{"formula": "ZnAt2", "sg": "I-42d", "case": "neutral O interstitial, 30-atom cell, Zn-rich", "xc": "r2SCAN", "E_f [eV]": 0.0}